First-principles data

Ti3ZnAl2 [P4/mmm] was studied in HSE12s, where its calculated band gap equals 0.00 eV.